According to ωB97M-V//ωB97X-D3(BJ), gaseous Ta(allyl)Cl3 (name: (allyl)trichlorotantalum) (remark: not checked against measurements) has an EA_adiab of 2.25 eV.
At the ωB97M-V//ωB97X-D3(BJ) level, gaseous CH3CHNC(N(CH3)2)NCH(CH3)2 (remark: not checked against measurements; the ion is at best metastable) shows an EA_adiab of -0.12 eV.
According to PBE0-D3(BJ)//ωB97X-D3(BJ), gaseous Si(OMe)3(O2CH) (name: (formato)trimethoxysilane) (remark: not checked against measurements; the ion is at best metastable) has an EA_adiab of -0.30 eV and a vertical detachment energy of the anion of 2.09 eV.
At the ωB97M-V//ωB97X-D3(BJ) level, gaseous Ti(MeCp)Br2 (name: dibromo(methylcyclopentadienyl)titanium) (remark: not checked against measurements) shows an EA_adiab of 1.72 eV.
At the ωB97M-V//ωB97X-D3(BJ) level, gaseous SiMe2Cl2 (name: dichlorodimethylsilane) (remark: the ion is at best metastable) shows an EA_adiab of -0.19 eV.
At the ωB97M-V//ωB97X-D3(BJ) level, gaseous CF3OCF2 (remark: not checked against measurements) shows an EA_adiab of 2.31 eV.
At the PBE0-D3(BJ)//ωB97X-D3(BJ) level, gaseous CuCl(thf) (name: chloro(tetrahydrofuran)copper) (remark: not checked against measurements) shows an adiabatic electron affinity for forming the anion as weakly bound fragments of 0.31 eV and a vertical detachment energy of the anion (weakly bound fragments) of 1.76 eV.
According to r2SCAN-D4//ωB97X-D3(BJ), gaseous BH(NEtMe) (name: (ethylmethylamido)hydridoboron) (remark: not checked against measurements; the ion is at best metastable) has an EA_adiab of -0.24 eV and a vertical detachment energy of the anion of 0.00 eV.
At the ωB97M-V//ωB97X-D3(BJ) level, gaseous CH3OCFCF2CF3 (remark: not checked against measurements) shows an EA_adiab of 1.63 eV.
At the ωB97M-V//ωB97X-D3(BJ) level, gaseous Ti(OMe)3 (name: trimethoxotitanium) (remark: not checked against measurements; more diffuse functions might bind the anion more) shows an EA_adiab of 0.06 eV and a vertical detachment energy of the anion of 0.15 eV.
According to ωB97M-V//ωB97X-D3(BJ), gaseous FeF(CO)4 (name: tetracarbonylfluoroiron) (remark: not checked against measurements; the double hybrid and the other functionals disagree) has an EA_adiab of 2.04 eV and a vertical detachment energy of the anion of 3.02 eV.
At the r2SCAN-D4//ωB97X-D3(BJ) level, gaseous TeOCl2 (name: dichlorooxotellurium) (remark: this method's mean absolute error is over its lab check's limit) shows an EA_adiab of 2.79 eV.
At the ωB97M-V//ωB97X-D3(BJ) level, gaseous C8H10 (SMILES CC(C)C1=CC=C[C]1) (remark: not checked against measurements) shows an EA_adiab of 1.69 eV.
At the r2SCAN-D4//ωB97X-D3(BJ) level, gaseous W(CO)2(NO) (name: dicarbonyl(nitrosyl)tungsten) (remark: not checked against measurements; a ground state's spin is unsure) shows an EA_adiab of 1.96 eV and a vertical detachment energy of the anion of 2.25 eV.
According to r2SCAN-D4//ωB97X-D3(BJ), gaseous Mo(tBu)Cl5 (name: (tert-butyl)pentachloromolybdenum) (remark: not checked against measurements; lacks the spin-orbit correction; the neutral has a lower form) has an EA (adiabatic, to the rearranged anion) of 3.41 eV.
According to B2GP-PLYP-D3(BJ)//ωB97X-D3(BJ), gaseous Mn(CO)4 (name: tetracarbonylmanganese) (remark: not checked against measurements; the double hybrid and the other functionals disagree; a ground state's spin is unsure; spin-contaminated) has an EA_adiab of 3.55 eV.
According to r2SCAN-D4//ωB97X-D3(BJ), gaseous CuCp (name: (cyclopentadienyl)copper) (remark: not checked against measurements; a structure keeps a stray imaginary mode) has an EA_adiab of 1.06 eV and a vertical detachment energy of the anion of 1.47 eV.
According to r2SCAN-D4//ωB97X-D3(BJ), gaseous AlF(NH2)2 (name: diamidofluoroaluminium) (remark: not checked against measurements; the ion is at best metastable) has an EA_adiab of -0.04 eV and a vertical detachment energy of the anion of 0.78 eV.
At the PBE0-D3(BJ)//ωB97X-D3(BJ) level, gaseous SeOF4 (name: tetrafluorooxoselenium) (remark: this method's mean absolute error is over its lab check's limit) shows an EA_adiab of 3.81 eV.
According to ωB97M-V//ωB97X-D3(BJ), gaseous TaF3(NCO) (name: trifluoro(isocyanato)tantalum) (remark: not checked against measurements) has an EA_adiab of 2.01 eV.
At the ωB97M-V//ωB97X-D3(BJ) level, gaseous SiH2(OAc) (name: (acetato)dihydridosilicon) (remark: not checked against measurements) shows an EA_adiab of 1.79 eV.
According to ωB97M-V//ωB97X-D3(BJ), gaseous Ti(MeCp)I3 (name: triiodo(methylcyclopentadienyl)titanium) (remark: not checked against measurements; far from the other functionals) has an EA_adiab of 2.89 eV.
At the PBE0-D3(BJ)//ωB97X-D3(BJ) level, gaseous SiH(CF3) (name: hydrido(trifluoromethyl)silicon) (remark: this method's mean absolute error is over its lab check's limit) shows an EA_adiab of 1.87 eV.
According to r2SCAN-D4//ωB97X-D3(BJ), gaseous AlH2F (name: fluorodihydridoaluminium) (remark: not checked against measurements) has an EA_adiab of 0.51 eV and a vertical detachment energy of the anion of 1.27 eV.